Calculated properties

We ran PBEsol on HSE06 geometries on Ta replacing Si (Ta$_{\mathrm{Si}}$) in beta-Si$_{3}$N$_{4}$ (q = 0, S = 1/2, approximate Cs symmetry) and found that its net spin on all the N atoms is 0.28 electrons, its net spin on all the Si atoms is 0.17 electrons and its net spin on all the Ta atoms is 0.55 electrons.